Calculated properties

Crystal & Symmetry & System & Functional & Result \\
\hline
ordered Ba$_{0.5}$Sr$_{1.5}$Zn(110) slab & No. 99 & slab thickness = 8.3 Å & r2SCAN & γ$_{surf}$ 0.47 J/m² \\
SnGeO$_{3}$ & No. 14 & sheet, 2-layer slab & r²SCAN+rVV10 & cleavage energy 0.19 J/m² \\